Simulation summary

As measured, SrH2 (orthorhombic, Pnma) has a formation enthalpy of -177.4 kJ/mol (298 K). With HSEsol, we obtain for SrH2 (R-3m) a formation enthalpy of -0.57 eV/atom. With r2SCAN+U+rVV10, we obtain for rhombohedral Cl6MoTl (R3) a formation enthalpy of -1.09 eV/atom. Calculations on Ag3TeBr (R32) with r2SCAN+rVV10 yield a formation enthalpy of -0.14 eV/atom. With r²SCAN, we obtain for triclinic B2LiO3 (P-1) a formation enthalpy of -2.29 eV/atom. Calculations on tetragonal BeCl4Eu (I4_1/a) with r²SCAN yield a formation enthalpy of -2.17 eV/atom. With r2SCAN+U, we obtain for orthorhombic Co2NaO6Os (Fdd2) a formation enthalpy of -1.25 eV/atom. With vdW-DF-cx, we obtain for hexagonal LiS2Sm (P6_3mc) a formation enthalpy of -1.87 eV/atom. Calculations on monoclinic Cu2S4Se (P2_1) with r2SCAN+rVV10 yield a formation enthalpy of -0.07 eV/atom. With r2SCAN+U, we obtain for rhombohedral MgMoO6Se (R-3) a formation enthalpy of -1.84 eV/atom. Calculations on tetragonal Br6K2Mo (P4/mnc) with r2SCAN+rVV10 yield a formation enthalpy of -1.30 eV/atom. With r2SCAN+rVV10, we obtain for orthorhombic As8K5Na3Pt4 (Pmm2) a formation enthalpy of -0.58 eV/atom. With r2SCAN+rVV10, we obtain for orthorhombic K6Po2Te (Immm) a formation enthalpy of -1.11 eV/atom.